Simulation summary

r2SCAN+rVV10 predicts that acetic acid adsorbed on fluorinated anatase TiO2(101), with 5.2 terminal F and 5.2 bridging F per nm² (coverage 0.86 per nm², intact) has a net Bader charge on the adsorbate of 0.14 e and a vacuum level shift on adsorption of -0.98 eV.